{"formula": "InGaZnO4 in a low-density amorphous state at 4.75 g/cm³", "case": "In atom (bonded to 4 O; 3.55 Å from the defect) at an O vacancy (charge +2; the missing O was bonded to 1 In, 1 Ga and 2 Zn; nearest metals Zn at 1.9 Å, Ga at 2.2 Å, In at 2.6 Å, Zn at 2.7 Å and Zn at 3.0 Å)", "xc": "HSE06 on r2SCAN geometries", "remark": "such values missed their lab check, which had only other elements; a learned potential made the glass; includes a lasting rearrangement of the glass", "QCC C_Q for In-115 [MHz]": -388}
{"formula": "amorphous In-Ga-Zn-O (In:Ga:Zn = 4:1:1)", "case": "In atom (bonded to 6 O at 2.13 to 2.35 Å) (the higher in coupling of 2 such), defect-free, quenched sample 5", "xc": "r²SCAN", "remark": "such values missed their lab check, which had only other elements; a learned potential made the glass", "QCC C_Q for In-115 [MHz]": 243, "quadrupolar asymmetry parameter ηQ": 0.39}